Simulation summary

| crystal | system | method | E_vac(with adsorbate) − E_vac(without adsorbate) [eV] |
|---|---|---|---|
| SiO₂(101) (α-cristobalite, single SiOH: 4.9 nm⁻²) | intact adsorbed HfCp(NMe2)3, coverage = 0.61/nm2 | r2SCAN on r2SCAN+rVV10 geometries | -0.96 |